First-principles data

| Compound | Functional | Remark | Thermodynamic energy threshold E_thr at 0 K [eV] |
|---|---|---|---|
| gas-phase dissociative electron attachment e⁻ + NbO(OMe)3 → Nb(OMe)3 + O⁻ | PBE0-D3(BJ)//ωB97X-D3(BJ) | not checked against measurements | 6.28 |